Calculated properties

Within r²SCAN on r²SCAN+rVV10 geometries, a surface O atom (bonded to Si, and to Ta of the adsorbate; 0.1 Å above the adsorbate-free surface's top heavy atom) beside reacted Ta(NtBu)(NMe2)3 (turned into C10H29N4Ta (with H2 from the slab, on O)) on α-cristobalite SiO2(101) surface with 4.9 single silanol groups per nm² (coverage = 0.61/nm2) (remark: other products may be lower) is found to have an atoms-in-molecules (AIM) charge on O in the ground state of -1.46 e and a Q_Bader of O (final state, incl. core-hole charge) of -0.84 e.
An O atom (in C9H24HfN3O3; bonded to H and O; donating an H bond to O) of the adsorbed product of the step O-Hf(NEtMe)3* + O3 → O-Hf(NEtMe)2(NMeCHMe-OOOH)* (earlier: Hf(NEtMe)4 binds at O-H and loses NEtMe as HNEtMe) on hydroxylated monoclinic HfO2(-111), with 2.3 terminal OH and 2.3 bridging OH per nm² (coverage 0.76 per nm²) was studied in r²SCAN on r²SCAN+rVV10 geometries (remark: the product may have lower forms; less sure, as electrons probably drifted into a level that the hole pulls down), where its Q_Bader of O (final state, incl. core-hole charge) equals -0.37 e and its gain in QTAIM electron population of the adsorbate due to the core hole (exaggerates the charge transfer) equals 0.20.